Simulation summary

HfSn2S6, Bi substituting for Sn in a sheet, 1 in 8 by sX-LDA (remark: doubtful) => net spin magnetization integrated over the cell 1 μ_B
B20 RuGe in P2₁3, no. 198, S-for-Ge substitution (S_Ge), on 1 of 16 sublattice sites by GGA-PBEsol (remark: doubtful: the moment doesn't fit the electron count, so bands are partly filled on this k-mesh) => net spin magnetization integrated over the cell 1.532 μ_B, largest local spin magnetic moment μ_spin 0.121 μ_B
triclinic SrBiNO₅ in P1, no. 1, Sn-for-Bi substitution (Sn_Bi), on 1 of 4 sublattice sites by r²SCAN => net spin magnetization integrated over the cell 1 μ_B, largest local spin magnetic moment μ_spin 0.137 μ_B
spinel Mg₂GeO₄, Br-for-O substitution (Br_O), on 1 of 32 sublattice sites by DFT-LDA => net spin magnetization integrated over the cell 0.925 μ_B, largest local spin magnetic moment μ_spin 0.232 μ_B
trigonal ZnCdTe₂ in P3m1, no. 156, In-for-Cd substitution (In_Cd) (site 2 of 3), 16.7% In substitution by DFT-LDA (remark: doubtful) => net spin magnetization integrated over the cell 0.100 μ_B, largest local spin magnetic moment μ_spin 0.033 μ_B
cubic BN in F4̄3m, no. 216, neutral F interstitial (Fᵢ), supercell of 54 atoms by DFT-LDA => net spin magnetization integrated over the cell 1 μ_B, largest local spin magnetic moment μ_spin 0.291 μ_B
cubic Mn₂CoAl in F4̄3m, no. 216, Au-for-Co substitution (Au_Co), 12.5% Au substitution by r²SCAN+rVV10 => net spin magnetization integrated over the cell 66 μ_B, largest local spin magnetic moment μ_spin 3.786 μ_B
KF in Pm-3m, O substituting for F, 1 in 16 by DFT-LDA => net spin magnetization integrated over the cell 1 μ_B, largest local spin magnetic moment μ_spin 0.923 μ_B
Bi2Sb2SeTe5 in C2/m, Mn substituting for Bi, 1 in 6 by PBEsol+SOC => net spin magnetization integrated over the cell 4.047 μ_B, largest local spin magnetic moment μ_spin 3.939 μ_B, largest magnitude of the atomic orbital moment μ_L 0.044 μ_B
tetragonal K₃InBr₄ in I4/mmm, no. 139, neutral In monovacancy (V_In), supercell of 32 atoms by GGA-PBEsol (remark: doubtful: the moment doesn't fit the electron count, so bands are partly filled on this k-mesh) => net spin magnetization integrated over the cell 0.522 μ_B, largest local spin magnetic moment μ_spin 0.183 μ_B
Fr2ZnTe2 in C2/c, neutral H interstitial, 30-atom cell by r²SCAN+D3(BJ)-ATM => net spin magnetization integrated over the cell 1 μ_B, largest local spin magnetic moment μ_spin 0.700 μ_B
triclinic AgMnInTe₃ in P1, no. 1, neutral Ag monovacancy (V_Ag), supercell of 36 atoms by r²SCAN (remark: doubtful) => net spin magnetization integrated over the cell 0.056 μ_B, largest local spin magnetic moment μ_spin 4.486 μ_B
triclinic In₃GaSe₄ in P1̄, no. 2, Cd-for-In substitution (Cd_In) (site 3 of 3), on 1 of 12 sublattice sites by SCAN+rVV10 (remark: doubtful: the moment doesn't fit the electron count, so bands are partly filled on this k-mesh) => net spin magnetization integrated over the cell 0.556 μ_B, largest local spin magnetic moment μ_spin 0.037 μ_B
stannite Cu₂HgSiTe₄ in I4̄2m, no. 121, Mn-for-Si substitution (Mn_Si), on 1 of 4 sublattice sites by r²SCAN (remark: doubtful: the moment doesn't fit the electron count, so bands are partly filled on this k-mesh) => net spin magnetization integrated over the cell 3.223 μ_B, largest local spin magnetic moment μ_spin 4.178 μ_B
monoclinic H₄CoO₂Br₂ in C2/m, no. 12, neutral Kr interstitial (Krᵢ), supercell of 27 atoms by SCAN+rVV10 => net spin magnetization integrated over the cell 9 μ_B, largest local spin magnetic moment μ_spin 2.630 μ_B
monoclinic WMo₃SSe₇ in Pm, no. 6, Sb-for-Mo substitution (Sb_Mo) (site 1 of 3), on 1 of 12 sublattice sites by r²SCAN => net spin magnetization integrated over the cell 0.911 μ_B, largest local spin magnetic moment μ_spin 0.246 μ_B
tetragonal FeIn₂S₄ in I4̄2m, no. 121, neutral Fe monovacancy (V_Fe), supercell of 35 atoms by r²SCAN+rVV10 => net spin magnetization integrated over the cell 18 μ_B, largest local spin magnetic moment μ_spin 3.587 μ_B
rhombohedral InGa₃Al₃As₇ in R3m, no. 160, neutral antisite As on the Al sublattice (As_Al) (site 3 of 3), supercell of 42 atoms by GGA-PBEsol (remark: doubtful: it relaxed to a cell whose proportions differ from the given one's by over 8%) => net spin magnetization integrated over the cell 0.091 μ_B, largest local spin magnetic moment μ_spin 0.011 μ_B
monoclinic LiBa₂GaS₄ in P2₁/m, no. 11, Br-for-S substitution (Br_S) (site 1 of 3), on 1 of 16 sublattice sites by mTASK => net spin magnetization integrated over the cell 1 μ_B, largest local spin magnetic moment μ_spin 0.372 μ_B
rhombohedral Ga₂Al₃PAs₄ in R3m, no. 160, neutral As monovacancy (V_As) (site 4 of 4), supercell of 70 atoms by WC => net spin magnetization integrated over the cell 1 μ_B, largest local spin magnetic moment μ_spin 0.145 μ_B
rhombohedral RbLaS₂ in R3̄m, no. 166, neutral S monovacancy (V_S), supercell of 28 atoms by r²SCAN (remark: doubtful: the moment doesn't fit the electron count, so bands are partly filled on this k-mesh) => net spin magnetization integrated over the cell 0.750 μ_B, largest local spin magnetic moment μ_spin 0.040 μ_B
monoclinic Ba₂Sc₂O₅ in Cm, no. 8, F-for-O substitution (F_O) (4-fold site), on 1 of 20 sublattice sites by HSE => net spin magnetization integrated over the cell 1 μ_B, largest local spin magnetic moment μ_spin 0.059 μ_B
orthorhombic Zn₂VO₄ in Imma, no. 74, Au-for-Zn substitution (Au_Zn) (4-fold site), on 1 of 8 sublattice sites by optB88-vdW+U => net spin magnetization integrated over the cell 3.001 μ_B, largest local spin magnetic moment μ_spin 0.908 μ_B
orthorhombic InGaSe₂ in Pmm2, no. 25, Pb-for-Ga substitution (Pb_Ga) (site 2 of 2), on 1 of 8 sublattice sites by DSH (remark: doubtful) => net spin magnetization integrated over the cell 0.000 μ_B, largest local spin magnetic moment μ_spin 0.000 μ_B